crystal	symmetry	system	functional	remark	result
Cd2HgAsI3	Pm	Au substituting for Cd (site 2 of 2), 1 in 8	r2SCAN	-	a-axis length 7.536 angstrom; b-axis lattice constant 4.442 angstrom; lattice parameter c 8.020 angstrom; average nearest-neighbor distance at the 4-coordinate dopant site 3.075 angstrom; per-atom volume change ΔV/V_0 -1.581 %
Ba3Au2Ge4	C2/m	neutral V_Ge (next to 2 Au and 1 Ge), 27-atom cell, from the pure elements	PET-OMat-S (machine-learned potential)	-	E_form 1.19 eV
Cs2InCrI5Cl	I4mm	-	HISS	not the ground state	computed energy gap 1.32 eV
ZrPtSe2Te2	P3m1	As_Se (next to 3 Zr), 1 in 8	r2SCAN+D3(BJ)	-	density of states N(E) averaged over approximately E_F ± 0.4 eV 0.183 states/eV per atom
La8CuSn2	P-1	(010) face, 19.3 Å film	r2SCAN	-	density of states N(E) averaged over approximately E_F ± 0.2 eV 0.946 states/eV per atom
Sr2Ag4SbAs3	C222	Sn substituting for As (8-fold site), 1 in 9	r2SCAN	-	substitution energy 0.10 eV
Zr2Ti6Si7Ge	Cm	neutral V_Ti (site 4 of 5), 32-atom cell	HSEsol	-	density of states N(E) averaged over approximately E_F ± 0.4 eV 0.329 states/eV per atom
Mg2LaPt	Cmcm	(010) face, 10.3 Å film	r2SCAN+SOC	-	density of states N(E) averaged over approximately E_F ± 0.2 eV 0.608 states/eV per atom